Computed values

According to r2SCAN ΔSCF on r2SCAN+rVV10 geometries, a C atom (in a molecule with no bond to the surface; bonded to 3 H and C; one of 2 alike) of intact adsorbed 3-hexyne on am-SiO2 with a surface OH concentration of 4.1 per nm² (coverage 0.69 per nm²) (remark: not checked against measurements; one small patch, and a learned potential made the glass; the surface is metastable, as it has a lower form) has a core-level C 1s binding-energy shift (relative to C bonded to 3 H and C in gaseous hexyne) of -0.32 eV, an initial-state part of the C 1s shift (relative to C bonded to 3 H and C in gaseous hexyne) of 0.43 eV and a final-state (screening) part of the C 1s shift (relative to C bonded to 3 H and C in gaseous hexyne) of -0.75 eV.